Calculated properties

| crystal | space group | theory | result |
|---|---|---|---|
| Mg3La | Pm-3m | hybrid DFT (HSE06) | density of states within about 0.2 eV of the Fermi level 0.970 states/eV per atom; mean Fermi velocity 3.803 10⁵ m/s |
| trigonal HgZn$_2$Te$_3$ | P3m1 | Stillinger-Weber (force field) | lowest optical phonon at the zone centre (negative if imaginary) 37.43 cm⁻¹ |